{"compound": "MoRhSi", "space_group": "Pnma", "method": "r2SCAN", "computed band gap [eV]": 0.00}
{"compound": "La12Bi3NbO28", "space_group": "P2/m", "system": "no spin", "method": "r²SCANh", "computed band gap [eV]": 2.97}